DFT results

Crystal  Symmetry  Functional  Bulk modulus [GPa]
GaRa3N3  P4/mmm  r2SCAN  49
SnGa4Ni4  P4/nmm  r2SCAN  143
ZnCo12Sc8Si3  P-3m1  r2SCAN  134
WHf2C3  Immm  r2SCAN  291
Ga5Zn6SbSe16  P-4  r2SCAN+rVV10  47
Ba4Te3Br  I4/mmm  r2SCAN+rVV10  33
Bi15AgO8F32  P1  r2SCAN+rVV10  61
Mn3Se4O12  P-1  r2SCAN+U+rVV10  29
Sc20KAs16Te8  P-3m1  r2SCAN  31
CuNi14CoTh16N32  I4/m  r2SCAN  187
Ca11LaCd10As9Se9  Cm  r2SCAN+rVV10  55
Al17O21N3  Cm  r2SCAN+rVV10  225